Formula  System  Theory  Remark  Result
silicon in place of an tantalum atom in amorphous Cu50Ta50  mean value over the sites sampled  PBEsol on r2SCAN geometries  not checked against measurements; a learned potential made the glass; only 1 site gave a value; sites were chosen for an easy hop of the host's atom  binding energy to a neighbouring Ta vacancy (positive if they attract) -0.33 eV; barrier to hop into a neighbouring Ta vacancy 0.43 eV
sodium in place of an tantalum atom in amorphous Ta75Si25  mean value over the sites sampled  PBEsol on r2SCAN geometries  not checked against measurements; a learned potential made the glass; only 1 site gave a value; sites were chosen for an easy hop of the host's atom  binding energy to a neighbouring Ta vacancy (positive if they attract) 0.46 eV; barrier to hop into a neighbouring Ta vacancy 0.14 eV; activation energy of the vacancy hop relative to Ta's own (barrier difference less binding) -1.08 eV
In on Ta's site in amorphous Ta50Si20N30  mean over sites  PBEsol on r2SCAN geometries  not checked against measurements; a learned potential made the glass; some hops differ from the host atom's; sites were chosen for an easy hop of the host's atom  binding energy to a neighbouring Ta vacancy (positive if they attract) 0.66 eV
aluminum in place of an tantalum atom in amorphous Ta40W35Si25  mean value over the sites sampled  r²SCAN  not checked against measurements; a learned potential made the glass; only 2 sites gave a value; sites were chosen for an easy hop of the host's atom  binding energy to a neighbouring Ta vacancy (positive if they attract) 0.06 eV; barrier to hop into a neighbouring Ta vacancy 0.10 eV; activation energy of the vacancy hop relative to Ta's own (barrier difference less binding) -0.89 eV